DFT results

We ran r2SCAN on F11 H8 N3 O2 Zn8(201) (P1) and found that its E$_{surf}$ is 0.33 J m⁻².

When Fe4 In1 Mn2 Sc1 Sn5 (Amm2) is calculated with r2SCAN, the density ρ is 7.91 g/cm3, the cohesive energy is 3.80 eV per atom and the D(E$_{F}$) is 0.476 per eV per atom.

When H1 Na1 O1 (P2$_{1}$/m) is calculated with r²SCAN+rVV10, the net spin moment is 0.00 μB/atom.

We ran HSE06 on RuPt2Sb2As2Te2 (Pbca) and found that its calculated band gap is 0.32 eV.

We ran r2SCAN on Fe1 Mn2 Si1 Zr2 (Cmcm) and found that its net spin moment is 0.00 μB/atom.

We ran optB88-vdW on orthorhombic Bi2Se3 (Pnma) and found that its net spin moment is 0.00 μB/atom.

When Zr4BN (Imma) is calculated with PBEsol, the density ρ is 6.31 g/cm3, the E$_{compound}$ − E$_{competing}$ phases is 80 meV atom⁻¹ and the D(E$_{F}$) is 0.34 per eV per atom.

We ran r2SCAN on CaAuC4 (P6/mmm) and found that its density ρ is 5.61 g/cm3, its cohesive energy is 6.22 eV per atom and its D(E$_{F}$) is 0.32 per eV per atom.

When Co3 Ga4 Ni4 Zn1 (P$\bar{3}$m1) is calculated with r2SCAN, the bulk elastic modulus is 171 GPa.

We ran r2SCAN on As16 Ca1 Mg7 Si8 (P1) and found that its ΔH$_{f}$ is -0.43 eV per atom.

We ran r2SCAN on As1 Cs1 Ge5 La12 O13 Zn6 (Pm) and found that its net spin moment is 0.00 μB/atom.

We ran HSE06 on Ba6Cd2As2S5 (R-3m) and found that its calculated band gap is 1.46 eV.